r²SCAN gives Cs<sub>2</sub>KPa<sub>2</sub>O<sub>7</sub> (space group I4/mmm) a n(Pa 5f) per atom summed over filled states of 1.6, a normalized first moment of the occupied Pa 5f projected density of states about E<sub>F</sub> of -1.50 eV, a n(O 2p) per atom summed over filled states of 4.7 and a normalized first moment of the occupied O 2p projected density of states about E<sub>F</sub> of -1.63 eV.
r²SCAN predicts that ordered Hf<sub>0.5</sub>Ti<sub>1.5</sub>N (space group P-3m1) has a V<sub>zz</sub>(Hf) of -6.06 ×10²¹ V/m², an EFG asymmetry (Hf) of 0.00, a Hf quadrupolar coupling constant C<sub>Q</sub> (absolute value) of 494 MHz, a Hf NQR frequency ν<sub>NQR</sub> (highest line) of 106 MHz, a V<sub>zz</sub>(Ti) of -0.85 ×10²¹ V/m² and an EFG asymmetry (Ti) of 0.59.
r²SCAN predicts that Ta3VMo4 (space group P4/mmm) has a (ρλ)_max (worst transport axis) of 9.20 ×10⁻¹⁶ Ω m².
r²SCAN predicts that NaSO<sub>2</sub> (space group P2/c) has a n(S 3p) per atom summed over filled states of 2.5, a mean energy of the filled sulfur 3p states measured from the valence band edge of -5.55 eV, a n(O 2p) per atom summed over filled states of 4.8 and a mean energy of the filled oxygen 2p states measured from the valence band edge of -4.38 eV.
r²SCAN predicts that Hf<sub>6</sub>PtAs<sub>2</sub> (space group P-62m) has a first-neighbor distance r(Hf–Pt) of 2.65 Å and a first-neighbor distance r(Hf–As) of 2.82 Å.
r²SCAN+U predicts that SrCrF6 (space group R-3) has a bulk/shear modulus ratio of 1.56, a longitudinal sound velocity v<sub>L</sub> of 2.63 km s⁻¹, a v<sub>t</sub> of 1.55 km s⁻¹, a Debye-averaged speed of sound of 1.72 km s⁻¹, a θ<sub>Debye</sub> of 208 K and an amorphous limit of the lattice thermal conductivity of 0.53 W/(m K).
r²SCAN gives CeNiSb<sub>2</sub> (space group P2<sub>1</sub>/m) an average volume per atom of 23.7 Å3/atom.
r²SCAN+rVV10 gives CaPaBr<sub>6</sub> (space group C2/m) an average volume per atom of 34.7 Å3/atom.
r²SCAN+rVV10 gives BaIn<sub>2</sub>Bi (space group Cmcm) a CIELAB lightness L* of 76, an a* value of -3, a b* coordinate in CIELAB colour space of -4 and a CIE 1976 a,b chroma of 5.
r²SCAN predicts that Sr2Eu(AsO4)2 (space group R-3m) has an intensity reflection coefficient at 450 nm of 10 %, an intensity reflection coefficient at 550 nm of 10 %, an intensity reflection coefficient at 633 nm of 9 % and an intensity reflection coefficient at 650 nm of 9 %.
r²SCAN predicts that Sr<sub>2</sub>Cu<sub>5</sub>Zn<sub>5</sub> (space group Pmmm) has a Sr 4d PDOS at E<sub>F</sub> (states/eV/Sr atom) of 0.81, a Cu 3d PDOS at E<sub>F</sub> (states/eV/Cu atom) of 0.090 and a Zn 3d PDOS at E<sub>F</sub> (states/eV/Zn atom) of 0.008.
r²SCAN gives LaCuGa<sub>4</sub> (space group Cmcm) a density of electronic states at ε<sub>F</sub> of 0.33 per eV per atom.